Formula & Space group & Case & Functional & Result \\
\hline
rhombohedral Hf2CSi & R-3m & P = 2 GPa & DFT-PBE & ΔV/V -1.215 % \\
tetragonal Ag6InSn & P4/mmm & -3% (001) biaxial strain & DFT-r2SCAN & cell volume per atom 18.3 Å³/atom \\
monoclinic ZrPt7Si5Ge3 & Pm & - & DFT-PBE & E_form -0.54 eV atom⁻¹ \\
rhombohedral MgZnTi2O6 & R3 & -0.5% (0001) biaxial strain & rigid-ion Morse (force field) & cell volume per atom 10.4 Å³/atom \\
rock-salt TiN & Fm-3m & +2% uniaxial strain along [001] & DFT-PBEsol & lowest q = 0 optical phonon frequency ν_opt (minus sign if imaginary) 474.8 cm^-1 \\
tetragonal Mg2BiTaN4 & I-4m2 & - & DFT-PBEsol & DOS at the Fermi level 0.095 states/eV per atom \\
monoclinic TaMo5 & P2/m & - & PET-OMAD-S (machine-learned potential) & modulus of rigidity (Hill average) 86.71 GPa; polycrystalline Young's modulus (Hill) 232.8 GPa \\
ZnGeN2 & P3m1 & +0.75% biaxial strain in the (0001) plane & PET-OMat-S+D3(BJ) (machine-learned potential) & elastic strain energy 1.408 meV per atom; average in-plane normal stress (+ tensile, − compressive) 2.521 GPa \\